Relaxed structures from a DFT study of interstitial Ti at the 90° Shockley partial in Ge (Fd-3m)

They can include metastable forms and reference structures, such as a clean host or a free molecule. Learned potentials proposed many of the starting structures, and made any amorphous part.

The defect in the dipole's cell (Ge576Ti, net moment 2 μB), relaxed in r2SCAN:
577
Lattice="19.6782 -19.7375 0.0104 21.9969 19.7375 -0.0297 0 0 16.0607" pbc="T T T"
Ge 20.515 -16.856 0.02
Ge 22.794 -16.016 0.017
Ge 15.74 -13.572 0.016
Ge 22.702 -13.558 0.013
Ge 18.058 -12.74 0.016
Ge 24.979 -12.69 0.009
Ge 11.007 -10.306 0.02
Ge 18.025 -10.274 0.012
Ge 24.953 -10.247 0.005
Ge 20.347 -9.452 0.01
Ge 20.375 -6.991 0.011
Ge 27.276 -6.987 -0.004
Ge 15.73 -6.165 0.005
Ge 22.699 -6.165 0.006
Ge 29.582 -6.188 0.015
Ge 8.613 -6.149 0.011
Ge 8.53 -3.671 0
Ge 15.83 -3.695 0.006
Ge 22.801 -3.706 0.009
Ge 29.623 -3.743 0.031
Ge 3.835 -2.88 0.023
Ge 18.202 -2.886 0.005
Ge 25.128 -2.877 0.002
Ge 18.511 -0.433 0.011
Ge 25.402 -0.426 -0.008
Ge 1.159 0.417 0.046
Ge 20.843 0.413 -0.004
Ge 28.159 2.811 -0.003
Ge 35.545 2.803 0.02
Ge 7.675 2.918 -0.003
Ge 21.141 2.865 0.007
Ge 14.354 3.017 0.018
Ge 23.487 3.699 0.009
Ge 37.843 3.7 0.002
Ge 16.657 3.76 0.005
Ge 30.645 6.072 0.02
Ge 16.72 6.195 0.004
Ge 23.604 6.16 0.003
Ge 32.996 6.923 -0.005
Ge 19.024 7.004 -0.001
Ge 25.946 6.969 0.007
Ge 25.981 9.439 -0.001
Ge 19.048 9.452 -0.001
Ge 14.462 10.255 0.013
Ge 21.352 10.279 -0.006
Ge 28.314 10.254 0.01
Ge 14.439 12.688 0.037
Ge 21.319 12.735 -0.009
Ge 28.291 12.734 -0.004
Ge 16.727 13.503 -0.019
Ge 23.624 13.561 -0.01
Ge 23.53 16.02 -0.012
Ge 18.906 16.83 -0.017
Ge 31.935 -3 0.118
Ge 3.515 -0.415 0.091
Ge 7.95 0.448 0.074
Ge 30.594 3.565 0.05
Ge 13.917 0.639 0.277
Ge 32.465 -0.658 0.687
Ge 11.6 0.649 1.308
Ge 34.784 -0.632 1.726
Ge 11.041 3.002 1.843
Ge 12.198 -6.088 1.946
Ge 12.232 -3.582 1.878
Ge 8.718 7.069 1.938
Ge 17.058 -16.858 2.027
Ge 19.35 -16.017 2.029
Ge 19.24 -13.56 2.021
Ge 26.128 -13.526 2.001
Ge 14.506 -12.803 2.021
Ge 21.541 -12.733 2.018
Ge 14.503 -10.305 2.013
Ge 21.506 -10.276 2.014
Ge 28.379 -10.246 1.982
Ge 16.841 -9.469 2.022
Ge 30.693 -9.494 1.999
Ge 9.838 -9.442 2.028
Ge 23.808 -9.439 2.014
Ge 30.687 -7.075 2.005
Ge 16.874 -6.989 2.025
Ge 23.835 -6.988 2.013
Ge 9.845 -6.932 2.014
Ge 19.219 -6.175 2.02
Ge 26.144 -6.168 2.004
Ge 5.038 -3.691 2.036
Ge 19.321 -3.708 2.026
Ge 26.231 -3.715 2.009
Ge 35.228 -3.021 2.002
Ge 21.668 -2.879 2.015
Ge 28.541 -2.908 2.039
Ge 7.36 -2.83 2.046
Ge 14.675 -2.821 1.99
Ge 21.916 -0.421 2.019
Ge 28.744 -0.442 1.969
Ge 17.482 0.416 2.04
Ge 24.265 0.415 1.989
Ge 39.374 0.415 1.983
Ge 4.27 2.885 2.019
Ge 17.712 2.872 2.016
Ge 24.633 2.863 2.013
Ge 34.171 3.519 2.001
Ge 20.031 3.703 2.015
Ge 27.026 3.663 2.019
Ge 6.513 3.769 1.983
Ge 13.27 3.898 1.998
Ge 34.161 6.042 1.997
Ge 27.116 6.137 2.013
Ge 20.142 6.16 2.008
Ge 13.298 6.304 2.008
Ge 29.484 6.917 2.04
Ge 15.609 7.03 2.01
Ge 22.461 6.993 2.008
Ge 29.507 9.422 2.016
Ge 15.614 9.457 2.016
Ge 22.499 9.454 2.005
Ge 17.906 10.276 2.007
Ge 24.82 10.277 2.004
Ge 17.871 12.719 2.003
Ge 24.798 12.744 2.001
Ge 20.157 13.552 1.999
Ge 27.118 13.577 2.003
Ge 20.061 16.003 1.99
Ge 22.338 16.844 1.993
Ge 22.025 19.306 2
Ge 32.978 -6.29 2.085
Ge 32.966 -3.868 2.131
Ge 15.169 -0.389 2.086
Ge 4.681 0.434 2.098
Ge 31.703 2.747 2.115
Ge 7.092 -0.357 2.202
Ge 31.051 0.345 2.382
Ge 11.738 -0.359 3.61
Ge 35.788 0.348 3.818
Ge 11.131 -2.768 3.913
Ge 38.195 -0.442 3.936
Ge 9.887 3.855 3.865
Ge 9.874 6.278 3.922
Ge 20.519 -16.855 4.035
Ge 22.796 -16.012 4.035
Ge 15.731 -13.589 4.023
Ge 22.693 -13.562 4.026
Ge 18.051 -12.754 4.026
Ge 24.98 -12.729 4.019
Ge 11.007 -10.31 4.029
Ge 18.023 -10.288 4.024
Ge 24.94 -10.286 4.017
Ge 20.344 -9.464 4.022
Ge 27.232 -9.467 3.998
Ge 13.336 -9.435 4.012
Ge 20.376 -7.002 4.022
Ge 27.233 -7.04 4.009
Ge 13.351 -6.93 3.988
Ge 29.543 -6.309 4.008
Ge 22.695 -6.17 4.019
Ge 8.684 -6.06 4.033
Ge 15.712 -6.136 4.03
Ge 29.565 -3.904 4.017
Ge 36.34 -3.774 4.037
Ge 15.783 -3.654 4.038
Ge 22.794 -3.713 4.018
Ge 8.673 -3.538 4.026
Ge 3.805 -2.89 4.033
Ge 18.176 -2.87 4.035
Ge 25.114 -2.887 4.012
Ge 3.476 -0.426 4.04
Ge 25.327 -0.429 4.004
Ge 1.146 0.419 4.017
Ge 27.645 0.373 3.971
Ge 28.15 2.806 4.049
Ge 35.493 2.815 3.98
Ge 14.289 2.907 3.984
Ge 21.148 2.869 4.023
Ge 7.623 3.015 4.017
Ge 16.603 3.703 4.018
Ge 23.494 3.705 4.016
Ge 37.815 3.68 3.991
Ge 16.699 6.154 4.014
Ge 23.612 6.17 4.014
Ge 32.997 6.917 4.013
Ge 19.006 6.981 4.015
Ge 25.955 6.989 4.012
Ge 12.161 7.07 4.014
Ge 19.038 9.433 4.011
Ge 12.156 9.488 4.018
Ge 25.998 9.465 4.01
Ge 14.471 10.235 4.031
Ge 21.341 10.268 4.013
Ge 28.338 10.295 4.012
Ge 21.309 12.725 4.008
Ge 28.339 12.791 4.005
Ge 16.724 13.521 4.018
Ge 23.612 13.551 4.007
Ge 23.509 16.009 4
Ge 18.909 16.843 3.996
Ge 31.799 -3.016 4.147
Ge 18.47 -0.415 4.098
Ge 14.03 0.444 4.066
Ge 20.83 0.416 4.052
Ge 30.597 3.57 4.146
Ge 30.641 6.075 4.078
Ge 14.457 12.655 4.056
Ge 8.056 0.627 4.303
Ge 31.216 -0.664 4.667
Ge 10.362 0.64 5.347
Ge 28.915 -0.654 5.769
Ge 34.926 -0.452 5.939
Ge 10.921 2.982 5.874
Ge 17.021 -16.87 6.035
Ge 19.324 -16.033 6.039
Ge 19.226 -13.573 6.037
Ge 26.125 -13.512 6.041
Ge 14.557 -12.748 6.031
Ge 21.53 -12.746 6.035
Ge 14.529 -10.269 6.017
Ge 21.493 -10.289 6.033
Ge 28.386 -10.26 6.001
Ge 16.862 -9.452 6.029
Ge 23.796 -9.461 6.024
Ge 30.686 -9.465 6.033
Ge 9.838 -9.449 6.038
Ge 16.891 -6.983 6.026
Ge 23.815 -7.013 6.027
Ge 30.682 -7.046 6.037
Ge 9.845 -6.943 6.036
Ge 19.232 -6.172 6.028
Ge 26.12 -6.209 6.018
Ge 12.193 -6.096 6.013
Ge 26.175 -3.772 6.022
Ge 5.02 -3.713 6.029
Ge 19.336 -3.711 6.028
Ge 12.22 -3.593 5.988
Ge 28.479 -3.032 6.001
Ge 21.681 -2.879 6.027
Ge 35.172 -2.924 6.018
Ge 7.321 -2.826 6.021
Ge 21.957 -0.425 6.039
Ge 24.284 0.422 6.02
Ge 39.34 0.403 5.961
Ge 4.274 2.897 6.031
Ge 17.697 2.869 6.034
Ge 24.618 2.873 6.028
Ge 13.23 3.744 6.001
Ge 20.027 3.696 6.028
Ge 26.991 3.688 6.025
Ge 34.32 3.658 6.027
Ge 6.522 3.791 6.045
Ge 34.235 6.134 6.014
Ge 13.265 6.19 6.008
Ge 20.138 6.157 6.025
Ge 27.103 6.156 6.025
Ge 8.733 7.046 5.957
Ge 15.577 6.974 6.022
Ge 22.461 6.985 6.023
Ge 29.457 6.968 6.043
Ge 15.602 9.409 6.028
Ge 22.497 9.446 6.02
Ge 29.496 9.454 6.026
Ge 17.897 10.247 6.018
Ge 24.819 10.266 6.02
Ge 17.873 12.692 6.014
Ge 24.791 12.732 6.013
Ge 20.153 13.554 6.012
Ge 27.109 13.558 6.012
Ge 20.065 16.012 6.008
Ge 22.346 16.849 6.009
Ge 22.036 19.314 5.991
Ge 32.986 -6.283 6.063
Ge 32.958 -3.863 6.101
Ge 14.63 -2.819 6.072
Ge 6.808 -0.388 6.128
Ge 4.507 0.43 6.068
Ge 17.303 0.425 6.108
Ge 31.992 2.799 6.126
Ge 14.881 -0.349 6.21
Ge 32.635 0.385 6.314
Ge 10.228 -0.392 7.624
Ge 10.852 -2.805 7.919
Ge 27.893 0.342 7.85
Ge 9.889 3.843 7.915
Ge 20.51 -16.859 8.047
Ge 22.789 -16.02 8.046
Ge 15.739 -13.574 8.045
Ge 22.698 -13.563 8.042
Ge 18.057 -12.742 8.047
Ge 24.975 -12.696 8.039
Ge 11.011 -10.302 8.048
Ge 18.024 -10.274 8.043
Ge 24.947 -10.254 8.035
Ge 13.348 -9.46 8.027
Ge 20.346 -9.454 8.041
Ge 27.248 -9.438 8.009
Ge 13.379 -6.971 8.004
Ge 20.375 -6.992 8.042
Ge 27.266 -7.001 8.024
Ge 15.733 -6.164 8.036
Ge 22.7 -6.167 8.038
Ge 29.574 -6.209 8.043
Ge 8.614 -6.149 8.041
Ge 29.605 -3.769 8.038
Ge 36.329 -3.784 8.007
Ge 8.53 -3.671 8.031
Ge 15.832 -3.694 8.037
Ge 22.799 -3.706 8.039
Ge 18.205 -2.884 8.039
Ge 25.129 -2.882 8.028
Ge 18.514 -0.431 8.047
Ge 25.479 -0.434 7.96
Ge 38.321 -0.441 8.006
Ge 35.994 0.349 7.978
Ge 20.848 0.412 8.034
Ge 28.193 2.805 7.983
Ge 35.535 2.799 8.029
Ge 7.674 2.917 8.028
Ge 21.145 2.865 8.039
Ge 14.352 3.017 8.05
Ge 30.599 3.602 8.045
Ge 23.492 3.699 8.039
Ge 37.833 3.697 8.028
Ge 16.655 3.762 8.038
Ge 30.649 6.098 8.027
Ge 16.718 6.197 8.037
Ge 23.604 6.16 8.034
Ge 9.864 6.265 7.968
Ge 33.004 6.929 8.019
Ge 12.161 7.042 8.012
Ge 19.022 7.006 8.031
Ge 25.947 6.968 8.038
Ge 25.982 9.439 8.033
Ge 12.157 9.465 8.02
Ge 19.047 9.453 8.03
Ge 14.47 10.225 8.032
Ge 21.35 10.282 8.025
Ge 28.314 10.258 8.039
Ge 14.454 12.646 8.044
Ge 21.317 12.738 8.021
Ge 28.291 12.736 8.027
Ge 16.724 13.513 8.01
Ge 23.622 13.563 8.021
Ge 23.529 16.022 8.018
Ge 18.905 16.833 8.013
Ge 31.923 -3.047 8.147
Ge 3.834 -2.88 8.052
Ge 3.505 -0.416 8.112
Ge 1.143 0.413 8.061
Ge 7.95 0.447 8.104
Ge 13.914 0.64 8.31
Ge 32.49 -0.687 8.532
Ge 11.598 0.649 9.341
Ge 12.232 -3.582 9.908
Ge 34.715 -0.632 9.864
Ge 11.04 3.002 9.875
Ge 26.125 -13.526 10.032
Ge 21.542 -12.733 10.048
Ge 14.506 -10.304 10.043
Ge 21.507 -10.276 10.045
Ge 28.375 -10.247 10.016
Ge 30.683 -9.486 10.039
Ge 23.81 -9.44 10.045
Ge 30.679 -7.065 10.047
Ge 23.836 -6.99 10.045
Ge 9.845 -6.932 10.045
Ge 26.147 -6.173 10.035
Ge 12.199 -6.088 9.976
Ge 26.228 -3.724 10.038
Ge 35.21 -3.028 10.032
Ge 21.679 -2.879 10.049
Ge 14.676 -2.821 10.021
Ge 28.718 -0.482 9.992
Ge 21.962 -0.424 10.036
Ge 24.34 0.402 9.99
Ge 39.393 0.413 10.016
Ge 4.267 2.885 10.048
Ge 17.712 2.875 10.048
Ge 24.65 2.854 10.036
Ge 34.204 3.518 10.028
Ge 27.048 3.632 10.02
Ge 20.033 3.703 10.045
Ge 6.51 3.769 10.013
Ge 13.268 3.898 10.03
Ge 34.169 6.041 10.022
Ge 27.124 6.117 10.036
Ge 20.141 6.16 10.039
Ge 13.297 6.304 10.042
Ge 29.482 6.921 10.05
Ge 15.608 7.031 10.044
Ge 22.461 6.993 10.038
Ge 8.715 7.069 9.971
Ge 29.507 9.427 10.045
Ge 22.498 9.454 10.036
Ge 17.905 10.279 10.036
Ge 24.82 10.278 10.035
Ge 17.868 12.723 10.031
Ge 24.797 12.744 10.032
Ge 20.156 13.554 10.029
Ge 27.117 13.577 10.035
Ge 20.06 16.003 10.021
Ge 22.338 16.844 10.022
Ge 22.035 19.307 10.027
Ge 17.057 -16.862 10.054
Ge 19.347 -16.017 10.057
Ge 19.241 -13.56 10.052
Ge 14.513 -12.802 10.052
Ge 16.845 -9.468 10.053
Ge 9.842 -9.444 10.057
Ge 16.877 -6.987 10.056
Ge 32.993 -6.359 10.08
Ge 19.223 -6.174 10.053
Ge 32.986 -3.967 10.125
Ge 5.037 -3.691 10.067
Ge 19.328 -3.707 10.058
Ge 28.543 -2.934 10.054
Ge 7.358 -2.829 10.076
Ge 15.169 -0.389 10.117
Ge 31.027 0.338 10.124
Ge 4.674 0.433 10.122
Ge 17.481 0.419 10.073
Ge 31.737 2.759 10.082
Ge 15.614 9.457 10.05
Ge 7.088 -0.357 10.23
Ge 11.736 -0.359 11.642
Ge 11.13 -2.769 11.943
Ge 32.601 -0.625 11.938
Ge 35.866 0.332 11.886
Ge 9.886 3.856 11.896
Ge 24.955 -10.266 12.049
Ge 13.339 -9.435 12.042
Ge 27.248 -9.435 12.031
Ge 27.268 -6.997 12.044
Ge 13.352 -6.929 12.019
Ge 29.573 -6.21 12.049
Ge 25.345 -0.451 12.037
Ge 38.26 -0.431 11.999
Ge 1.156 0.422 12.046
Ge 35.51 2.794 12.013
Ge 14.289 2.906 12.014
Ge 21.155 2.866 12.049
Ge 7.622 3.016 12.048
Ge 23.504 3.696 12.041
Ge 37.821 3.678 12.023
Ge 16.697 6.16 12.05
Ge 23.615 6.163 12.04
Ge 9.873 6.279 11.954
Ge 33.021 6.918 12.044
Ge 19.006 6.982 12.044
Ge 25.961 6.976 12.036
Ge 12.16 7.075 12.046
Ge 19.036 9.433 12.04
Ge 26 9.456 12.036
Ge 21.34 10.268 12.043
Ge 28.339 10.289 12.045
Ge 21.308 12.725 12.038
Ge 28.339 12.787 12.037
Ge 16.727 13.526 12.047
Ge 23.61 13.551 12.037
Ge 23.508 16.008 12.031
Ge 18.919 16.849 12.028
Ge 20.521 -16.851 12.065
Ge 22.799 -16.006 12.065
Ge 15.737 -13.591 12.055
Ge 22.7 -13.553 12.057
Ge 18.055 -12.752 12.057
Ge 24.987 -12.715 12.05
Ge 11.01 -10.307 12.062
Ge 18.027 -10.287 12.055
Ge 20.348 -9.463 12.053
Ge 20.38 -7.002 12.054
Ge 22.7 -6.171 12.052
Ge 8.683 -6.061 12.063
Ge 15.714 -6.136 12.06
Ge 29.625 -3.775 12.067
Ge 36.346 -3.768 12.061
Ge 15.786 -3.654 12.068
Ge 22.803 -3.717 12.054
Ge 8.671 -3.539 12.056
Ge 31.915 -2.991 12.094
Ge 3.804 -2.889 12.063
Ge 18.179 -2.869 12.064
Ge 25.13 -2.901 12.054
Ge 3.481 -0.425 12.07
Ge 18.485 -0.415 12.12
Ge 27.689 0.323 12.073
Ge 14.029 0.443 12.096
Ge 20.854 0.412 12.069
Ge 28.129 2.778 12.081
Ge 16.602 3.707 12.05
Ge 30.649 6.125 12.103
Ge 12.155 9.494 12.05
Ge 14.472 10.241 12.067
Ge 14.457 12.661 12.09
Ge 30.646 3.625 12.154
Ge 8.052 0.628 12.333
Ti 30.603 1.001 12.625
Ge 10.359 0.64 13.376
Ge 10.921 2.982 13.903
Ge 14.529 -10.271 14.048
Ge 28.389 -10.251 14.031
Ge 12.192 -6.097 14.043
Ge 12.219 -3.593 14.018
Ge 29.001 -0.493 14.04
Ge 34.854 -0.471 13.961
Ge 39.402 0.411 14.003
Ge 13.23 3.743 14.03
Ge 13.266 6.189 14.037
Ge 22.464 6.981 14.05
Ge 8.734 7.053 13.987
Ge 22.498 9.443 14.047
Ge 17.897 10.246 14.048
Ge 24.82 10.262 14.046
Ge 17.873 12.688 14.041
Ge 24.791 12.729 14.041
Ge 20.154 13.551 14.044
Ge 27.109 13.557 14.043
Ge 20.066 16.007 14.038
Ge 22.347 16.848 14.042
Ge 22.074 19.318 14.035
Ge 17.033 -16.868 14.069
Ge 19.333 -16.026 14.071
Ge 19.234 -13.566 14.068
Ge 26.127 -13.507 14.071
Ge 14.558 -12.751 14.061
Ge 21.538 -12.736 14.066
Ge 21.504 -10.277 14.064
Ge 9.838 -9.452 14.071
Ge 16.862 -9.453 14.059
Ge 23.809 -9.441 14.056
Ge 30.686 -9.447 14.061
Ge 16.89 -6.983 14.056
Ge 23.839 -6.989 14.06
Ge 30.683 -7.023 14.066
Ge 9.844 -6.945 14.067
Ge 32.983 -6.259 14.099
Ge 19.232 -6.173 14.058
Ge 26.149 -6.164 14.052
Ge 32.972 -3.836 14.119
Ge 5.019 -3.714 14.06
Ge 19.338 -3.712 14.058
Ge 26.245 -3.716 14.065
Ge 21.684 -2.879 14.058
Ge 28.554 -2.899 14.066
Ge 35.196 -2.93 14.054
Ge 7.32 -2.826 14.052
Ge 14.63 -2.819 14.101
Ge 21.964 -0.426 14.064
Ge 4.506 0.431 14.101
Ge 17.31 0.424 14.13
Ge 24.293 0.417 14.055
Ge 4.275 2.899 14.062
Ge 17.699 2.868 14.061
Ge 24.618 2.869 14.06
Ge 34.363 3.648 14.064
Ge 20.03 3.694 14.054
Ge 26.992 3.675 14.073
Ge 6.523 3.795 14.076
Ge 27.1 6.145 14.054
Ge 34.234 6.126 14.056
Ge 20.139 6.156 14.052
Ge 15.574 6.985 14.058
Ge 29.454 6.952 14.095
Ge 15.597 9.423 14.07
Ge 29.497 9.445 14.06
Ge 6.807 -0.387 14.161
Ge 14.885 -0.35 14.236
Ge 32.046 2.805 14.218
Ge 32.465 0.286 14.422
Ge 10.228 -0.392 15.653
Ge 10.852 -2.806 15.949
Ge 36.022 0.366 15.944
Ge 9.89 3.844 15.944
Ge 27.253 -9.427 16.039
Ge 13.377 -6.973 16.034
Ge 36.336 -3.802 16.04
Ge 38.339 -0.441 16.014
Ge 27.758 0.368 15.961
Ge 9.866 6.267 15.996
Ge 12.164 7.043 16.037
Ge 12.16 9.466 16.04
Ge 13.345 -9.463 16.057
